DFT results

At the LAK on r2SCAN geometries level, an O atom (of a hydroxyl; neighbours Ga at 1.88 Å (which has 4 O), Zn at 2.17 Å (4 O); H at 0.972 Å; 0.97 Å from the defect) at interstitial H (charge +1; as a hydroxyl; nearest metals Ga at 2.4 Å, Zn at 2.7 Å, Zn at 2.9 Å, Zn at 2.9 Å and Ga at 3.1 Å) in InGaZnO4 (amorphous, low density, 5.24 g/cm³) (remark: such values missed their lab check; a learned potential made the glass; the sign means little, as η is near 1) shows a ¹⁷O NMR quadrupolar coupling parameter C_Q of -6.54 MHz and an asymmetry parameter η of the electric field gradient tensor of 0.82.